HSE06+SOC gives p-type transport in LaTiTaO6 [C2] a peak relaxation-time-normalized power factor at 300 K of 8.6 ×10¹⁰ W/(m K² s), a peak relaxation-time-normalized power factor at 600 K of 16 ×10¹⁰ W/(m K² s) and a peak relaxation-time-normalized power factor at 900 K of 19 ×10¹⁰ W/(m K² s).

r²SCAN+SOC gives electrons in CaZnO2 [Pnma] a peak relaxation-time-normalized power factor at 300 K of 2.5 ×10¹⁰ W/(m K² s), a peak relaxation-time-normalized power factor at 600 K of 6.9 ×10¹⁰ W/(m K² s) and a peak relaxation-time-normalized power factor at 900 K of 12 ×10¹⁰ W/(m K² s).

HSE06+SOC gives conduction electrons in layered perovskite RbLaNb2O7 [Imma] a peak relaxation-time-normalized power factor at 300 K of 11 ×10¹⁰ W/(m K² s), a peak relaxation-time-normalized power factor at 600 K of 21 ×10¹⁰ W/(m K² s) and a peak relaxation-time-normalized power factor at 900 K of 30 ×10¹⁰ W/(m K² s).

r²SCAN+SOC predicts that holes in antiperovskite Li3OBr [Pm-3m] has a peak relaxation-time-normalized power factor at 300 K of 31 ×10¹⁰ W/(m K² s), a peak relaxation-time-normalized power factor at 600 K of 75 ×10¹⁰ W/(m K² s) and a peak relaxation-time-normalized power factor at 900 K of 100 ×10¹⁰ W/(m K² s).

r²SCAN+SOC predicts that p-type transport in double perovskite barium yttrium tantalate [Fm-3m] has a peak relaxation-time-normalized power factor at 300 K of 35 ×10¹⁰ W/(m K² s), a peak relaxation-time-normalized power factor at 600 K of 61 ×10¹⁰ W/(m K² s) and a peak relaxation-time-normalized power factor at 900 K of 74 ×10¹⁰ W/(m K² s).

HSE06+SOC predicts that conduction electrons in C7H7LaN2O8 [P-1] (remark: The electrons are so heavy that they may hop rather than move in bands, which the calculation assumes) has a peak relaxation-time-normalized power factor at 300 K of 5.0 ×10¹⁰ W/(m K² s), a peak relaxation-time-normalized power factor at 600 K of 4.6 ×10¹⁰ W/(m K² s) and a peak relaxation-time-normalized power factor at 900 K of 3.8 ×10¹⁰ W/(m K² s).

r²SCAN+SOC predicts that conduction electrons in NaZn(SO4)F [C2/c] has a peak relaxation-time-normalized power factor at 300 K of 3.0 ×10¹⁰ W/(m K² s), a peak relaxation-time-normalized power factor at 600 K of 8.3 ×10¹⁰ W/(m K² s) and a peak relaxation-time-normalized power factor at 900 K of 15 ×10¹⁰ W/(m K² s).

r²SCAN+SOC predicts that p-type transport in double perovskite Cs2KScCl6 has a peak relaxation-time-normalized power factor at 300 K of 20 ×10¹⁰ W/(m K² s), a peak relaxation-time-normalized power factor at 600 K of 25 ×10¹⁰ W/(m K² s) and a peak relaxation-time-normalized power factor at 900 K of 26 ×10¹⁰ W/(m K² s).

r²SCAN+SOC predicts that holes in BaCa6O(PO4)4 [R-3m] (remark: The holes are so heavy that they may hop rather than move in bands, which the calculation assumes) has a peak relaxation-time-normalized power factor at 300 K of 8.0 ×10¹⁰ W/(m K² s), a peak relaxation-time-normalized power factor at 600 K of 6.9 ×10¹⁰ W/(m K² s) and a peak relaxation-time-normalized power factor at 900 K of 5.5 ×10¹⁰ W/(m K² s).

HSE06+SOC predicts that electrons in defect chalcopyrite CdAl2S4 [I-4] has a max. power factor/τ (Seebeck magnitude ≥ 100 μV/K, T = 900 K) of 11 ×10¹⁰ W/(m K² s).

HSE06+SOC predicts that p-type transport in Ba(ClO3)2·H2O [C2/c] (remark: The holes are so heavy that they may hop rather than move in bands, which the calculation assumes) has a peak relaxation-time-normalized power factor at 300 K of 10 ×10¹⁰ W/(m K² s), a peak relaxation-time-normalized power factor at 600 K of 10 ×10¹⁰ W/(m K² s) and a peak relaxation-time-normalized power factor at 900 K of 9.5 ×10¹⁰ W/(m K² s).

HSE06+SOC gives electrons in Ca3MgO4 [Pmmm] a max. power factor/τ (Seebeck magnitude ≥ 100 μV/K, T = 300 K) of 7.2 ×10¹⁰ W/(m K² s) and a max. power factor/τ (Seebeck magnitude ≥ 100 μV/K, T = 600 K) of 30 ×10¹⁰ W/(m K² s).

r²SCAN+SOC gives conduction electrons in ScIn3S6 [R3] a peak relaxation-time-normalized power factor at 300 K of 11 ×10¹⁰ W/(m K² s), a peak relaxation-time-normalized power factor at 600 K of 21 ×10¹⁰ W/(m K² s) and a peak relaxation-time-normalized power factor at 900 K of 31 ×10¹⁰ W/(m K² s).

HSE06+SOC gives p-type transport in rutile platinic oxide a max. power factor/τ (Seebeck magnitude ≥ 100 μV/K, T = 300 K) of 4.8 ×10¹⁰ W/(m K² s).

HSE06+SOC gives p-type transport in SrAl2Se4 [Cccm] a peak relaxation-time-normalized power factor at 300 K of 15 ×10¹⁰ W/(m K² s), a peak relaxation-time-normalized power factor at 600 K of 31 ×10¹⁰ W/(m K² s) and a peak relaxation-time-normalized power factor at 900 K of 41 ×10¹⁰ W/(m K² s).

HSE06+SOC gives p-type transport in TaVO5 [P4/n] a peak relaxation-time-normalized power factor at 300 K of 32 ×10¹⁰ W/(m K² s), a peak relaxation-time-normalized power factor at 600 K of 61 ×10¹⁰ W/(m K² s) and a peak relaxation-time-normalized power factor at 900 K of 79 ×10¹⁰ W/(m K² s).

HSE06+SOC gives p-type transport in K3ReO2(CN)4 [P-1] (remark: The holes are so heavy that they may hop rather than move in bands, which the calculation assumes) a peak relaxation-time-normalized power factor at 300 K of 3.3 ×10¹⁰ W/(m K² s), a peak relaxation-time-normalized power factor at 600 K of 2.0 ×10¹⁰ W/(m K² s) and a peak relaxation-time-normalized power factor at 900 K of 1.4 ×10¹⁰ W/(m K² s).

r²SCAN+SOC gives p-type transport in ordered Ba0.75Ca0.25Se [Cmmm] a max. power factor/τ (Seebeck magnitude ≥ 100 μV/K, T = 300 K) of 9.3 ×10¹⁰ W/(m K² s).

r²SCAN+SOC predicts that p-type transport in VFe4AlSi2 [R-3m] (remark: The undoped crystal's own electrons and holes change the coefficient by 10 μV/K or more up to 10¹⁸ per cm³ at 600 K and up to 10¹⁹ at 900 K, and the second set's often at heavier doping and lower temperature too. Those values hang on the gap, and on giving electrons and holes the same relaxation time) has a peak relaxation-time-normalized power factor at 300 K of 10 ×10¹⁰ W/(m K² s), a peak relaxation-time-normalized power factor at 600 K of 29 ×10¹⁰ W/(m K² s) and a peak relaxation-time-normalized power factor at 900 K of 55 ×10¹⁰ W/(m K² s).

HSE06+SOC predicts that electrons in Rb3PdF5 [P4/mbm] (remark: The electrons are so heavy that they may hop rather than move in bands, which the calculation assumes) has a peak relaxation-time-normalized power factor at 300 K of 1.7 ×10¹⁰ W/(m K² s), a peak relaxation-time-normalized power factor at 600 K of 0.90 ×10¹⁰ W/(m K² s) and a peak relaxation-time-normalized power factor at 900 K of 0.61 ×10¹⁰ W/(m K² s).

r²SCAN+SOC gives conduction electrons in tetragonal dibarium magnesium disilicate a peak relaxation-time-normalized power factor at 300 K of 2.9 ×10¹⁰ W/(m K² s), a peak relaxation-time-normalized power factor at 600 K of 7.9 ×10¹⁰ W/(m K² s) and a peak relaxation-time-normalized power factor at 900 K of 14 ×10¹⁰ W/(m K² s).

r²SCAN+SOC gives holes in NdZnSbO [P4/nmm] (remark: The undoped crystal's own electrons and holes change the coefficient by 10 μV/K or more up to 10¹⁸ per cm³ at 300 K, up to 10¹⁹ at 600 K and up to 10²⁰ at 900 K, and the second set's often at heavier doping and lower temperature too. Those values, of which some even have their sign reversed, hang on the gap, and on giving electrons and holes the same relaxation time. r2SCAN usually makes a gap too narrow. In the DFT code and without spin-orbit coupling, HSE06 gives these bands a gap of 0.83 eV) a max. power factor/τ (Seebeck magnitude ≥ 100 μV/K, T = 300 K) of 7.9 ×10¹⁰ W/(m K² s).

r²SCAN+SOC gives conduction electrons in GaSnO(BO3) [Pnma] a peak relaxation-time-normalized power factor at 300 K of 33 ×10¹⁰ W/(m K² s), a peak relaxation-time-normalized power factor at 600 K of 53 ×10¹⁰ W/(m K² s) and a peak relaxation-time-normalized power factor at 900 K of 65 ×10¹⁰ W/(m K² s).

HSE06+SOC predicts that p-type transport in brenkite (Ca2(CO3)F2) (remark: The holes are so heavy that they may hop rather than move in bands, which the calculation assumes) has a peak relaxation-time-normalized power factor at 300 K of 3.5 ×10¹⁰ W/(m K² s), a peak relaxation-time-normalized power factor at 600 K of 2.4 ×10¹⁰ W/(m K² s) and a peak relaxation-time-normalized power factor at 900 K of 1.8 ×10¹⁰ W/(m K² s).

r²SCAN+SOC gives p-type transport in zincblende aluminium arsenide a peak relaxation-time-normalized power factor at 300 K of 11 ×10¹⁰ W/(m K² s), a peak relaxation-time-normalized power factor at 600 K of 40 ×10¹⁰ W/(m K² s) and a peak relaxation-time-normalized power factor at 900 K of 77 ×10¹⁰ W/(m K² s).

HSE06+SOC gives electrons in monoclinic Ga2S3 [Cc] a max. power factor/τ (Seebeck magnitude ≥ 100 μV/K, T = 300 K) of 2.1 ×10¹⁰ W/(m K² s) and a max. power factor/τ (Seebeck magnitude ≥ 100 μV/K, T = 600 K) of 17 ×10¹⁰ W/(m K² s).

r²SCAN+SOC gives conduction electrons in HgC12N6H8Br2 [P-1] (remark: The undoped crystal's own electrons and holes change the coefficient by 10 μV/K or more up to 10¹⁸ per cm³ at 900 K, and the second set's often at heavier doping and lower temperature too. Those values hang on the gap, and on giving electrons and holes the same relaxation time. r2SCAN usually makes a gap too narrow. HSE06 gives these bands a gap of 2.51 eV) a peak relaxation-time-normalized power factor at 300 K of 7.0 ×10¹⁰ W/(m K² s), a peak relaxation-time-normalized power factor at 600 K of 7.4 ×10¹⁰ W/(m K² s) and a peak relaxation-time-normalized power factor at 900 K of 6.3 ×10¹⁰ W/(m K² s).

HSE06+SOC predicts that p-type transport in BeCdSn2As4 [I-42m] has a peak relaxation-time-normalized power factor at 300 K of 8.1 ×10¹⁰ W/(m K² s), a peak relaxation-time-normalized power factor at 600 K of 28 ×10¹⁰ W/(m K² s) and a peak relaxation-time-normalized power factor at 900 K of 53 ×10¹⁰ W/(m K² s).

r²SCAN+SOC predicts that electrons in ScSiSe3 [R-3] has a peak relaxation-time-normalized power factor at 300 K of 17 ×10¹⁰ W/(m K² s), a peak relaxation-time-normalized power factor at 600 K of 34 ×10¹⁰ W/(m K² s) and a peak relaxation-time-normalized power factor at 900 K of 45 ×10¹⁰ W/(m K² s).

HSE06+SOC predicts that conduction electrons in ZnIn2TeSe3 [P1] has a peak relaxation-time-normalized power factor at 300 K of 1.5 ×10¹⁰ W/(m K² s), a peak relaxation-time-normalized power factor at 600 K of 4.9 ×10¹⁰ W/(m K² s) and a peak relaxation-time-normalized power factor at 900 K of 12 ×10¹⁰ W/(m K² s).

HSE06+SOC predicts that p-type transport in beta-stannous sulfide has a max. power factor/τ (Seebeck magnitude ≥ 100 μV/K, T = 300 K) of 5.3 ×10¹⁰ W/(m K² s).

HSE06+SOC predicts that conduction electrons in Bi2InS4F [C2/m] has a peak relaxation-time-normalized power factor at 300 K of 7.5 ×10¹⁰ W/(m K² s), a peak relaxation-time-normalized power factor at 600 K of 18 ×10¹⁰ W/(m K² s) and a peak relaxation-time-normalized power factor at 900 K of 32 ×10¹⁰ W/(m K² s).